Q: What does RPBE//r2SCAN+rVV10 give for the reaction O(g) → O(surface) on initially unpassivated aluminum (110) surface with oxygen adsorbed to an areal density of 8.9 atoms/nm² (surface unit cell of 0.90 nm²) (remark: r2SCAN+rVV10 missed its lab check; a rebuilt layer, which a real surface needn't reach)?
A: The mean ΔE_rxn from zero up to this coverage is -6.99 eV.

Q: What does r2SCAN+rVV10 give for the reaction OH(surface) + HF(g) → F(surface) + H2O(g) on hydroxyl-terminated monoclinic-phase HfO2(001) carrying 7.6 bridging OH groups per nm², after 3.8 OH groups per nm² were each replaced by one F (surface unit cell of 1.05 nm²) (remark: not checked against measurements)?
A: The mean ΔE_rxn from zero up to this coverage is -0.45 eV and the mean reaction energy between 1.9 nm⁻² and this coverage is -0.44 eV.

Q: What does RPBE//r2SCAN+rVV10 give for the reaction Br(g) → Br(surface) on initially bare Si(100), with buckled dimers (p(2×2)), after adsorbing 3.4 Br per nm² (1.18 nm² cell) (remark: r2SCAN+rVV10 missed its lab check on metals)?
A: The mean ΔE_rxn from zero up to this coverage is -3.10 eV.